DFT results

HISS predicts that an O vacancy with added N near the interface of amorphous SiO2 on monolayer MoS2 (1.8 Å into the amorphous SiO2 from interface 1) (remark: one site in one model; the same calculation in HSE06 missed its lab check) has a CTL (0/-1) referenced to the VBM of single-layer MoS2 of 1.28 eV.
TASK gives an O vacancy near the a-HfO2/monolayer-MoS2 interface (6.1 Å into the amorphous HfO2 from interface 2, at a site bonded to 3 Hf) (remark: one site in one model; one charge is only metastable; not converged with the cell's size; a lower structure may be missing; the same calculation in HSE06 missed its lab check) a CTL (+2/+1) referenced to the VBM of single-layer MoS2 of 3.72 eV and a CTL (+2/0) referenced to the VBM of single-layer MoS2 of 3.37 eV.